First-principles data

Formula	Symmetry	Case	Functional	Result
ScNaNb2O7	C2	-	HSE06 hybrid DFT	calculated band gap 5.51 eV
C1 Cs1 N1 Se1	Pnma	(100) facet, 4.0 Å film	SCAN+rVV10	electron affinity 1.33 eV
Au3Cu2	I4/mmm	-	BEEF-vdW	calculated band gap 0.00 eV
Fe6 Ga1 Ge1	Fm-3m	-	r2SCAN meta-GGA	ν<sub>VRH</sub> 0.310; isotropic aggregate V<sub>P</sub> 5.545 km/s; polycrystalline transverse sound velocity 2.912 km/s; Debye temperature derived from elastic moduli 421.9 K